DFT results

| Formula | Symmetry | Case | Method | Remark | Result |
|---|---|---|---|---|---|
| GeSSe | - | two-dimensional (2D) nanosheet | DFT-LDA | doubtful | electron work function 5.9 eV |
| Ga4SeS3 | P3m1, trigonal | +0.75% isotropic strain within the (0001) plane | PBE+D3(BJ) | - | electron effective mass 0.17 m_e |